{"compound": "Cr1 Cu1 F6", "space_group": "R-3", "method": "r²SCAN+U", "min(E_non-FM) − EFM [meV per magnetic atom]": -136}